Simulation summary

With PET-OMat-S (machine-learned potential), we obtain for HfVO4 in P-4m2 (remark: without LO-TO splitting) a highest Γ-point phonon frequency of 670 cm^-1.
With r²SCAN, we obtain for WMoO6 in Cmmm (P = 10 GPa) a calculated direct gap Eg,dir of 0.588 eV.
Calculations on magnesium silicon nitride (MgSiN2) in R3m ((0001) in-plane biaxial strain of -3%) with rSCAN yield a mean atomic volume of 10 Å^3/atom.
With PBEsol, we obtain for HfZrO4 in Pc a mean atomic volume of 11 Å^3/atom.
With PBE, we obtain for TaVO5 in Pm a calculated VBM–CBM gap of 0.8 eV.
With Stillinger-Weber (force field), we obtain for HgZnS2 in P3m1 (uniaxially strained by -2% along [11-20]) a strain energy per atom of 2.311 meV atom⁻¹ and a uniaxial normal stress (compression negative) of -1.533 GPa.
With PBEsol, we obtain for KSrNbPO6 in F-43m a D(E) averaged from about 0.2 eV below to about 0.2 eV above EF of 0.374 states/eV per atom.
With PBE+D4, we obtain for TlGaSeTe in R3m (+1.2% shear deformation between [1-100] and [0001]) (remark: doubtful: the cell may not be fully relaxed) a strain energy per atom of 0.212 meV atom⁻¹ and a shear stress τ of 0.194 GPa.
With PBE, we obtain for MgInAlO4 in Imma (uniaxially strained by +2% along [001]) a calculated direct gap Eg,dir of 2.764 eV.
Calculations on BeHgZn2Te4 in C2 (+2.4% biaxial strain in the (001) plane) with SevenNet-0 (machine-learned potential) yield a strain energy per atom of 7.118 meV atom⁻¹ and an average in-plane normal stress (+ tensile, − compressive) of 1.619 GPa.
With r²SCAN, we obtain for SrZnTaO4 in I4mm a D(E) averaged from about 0.2 eV below to about 0.2 eV above EF of 0.319 states/eV per atom.
Calculations on TiGeC2 in P63mc ((0001) in-plane biaxial strain of +1.6%) with PBE0 yield a calculated VBM–CBM gap of 2.9 eV.
With PBE, we obtain for Co2Ni6Si3Ge in P3m1 (P = 10 GPa) a D(E) averaged from about 0.4 eV below to about 0.4 eV above EF of 0.603 states/eV per atom.
Calculations on CrMnSb2 in P-3m1 with SevenNet-l3i5 (machine-learned potential) yield a mean atomic volume of 20 Å^3/atom.
Calculations on Mg2Cu3O5 in Imm2 with r²SCAN yield a D(E) averaged from about 0.2 eV below to about 0.2 eV above EF of 0.754 states/eV per atom.
Calculations on TiW4 in C2/m with PET-OMat-S (machine-learned potential) (remark: without LO-TO splitting) yield a highest Γ-point phonon frequency of 269 cm^-1.